First-principles data

Formula & Case & Method & Remark & E_b (positive if bound) vs. interstitial H 5.0 Å into amorphous InGaZnO4, E_F at the conduction band minimum of amorphous InGaZnO4 [eV] \\
\hline
an O vacancy with added H near the interface of amorphous SiO2 on amorphous InGaZnO4 (model 2) & 3.2 Å into the amorphous InGaZnO4 from interface 1 & HSE06 & one site in one model; the passivant doesn't stay bonded at the defect; includes a wider rearrangement of the stack; an unsure charge correction; not checked against measurements & 0.97 \\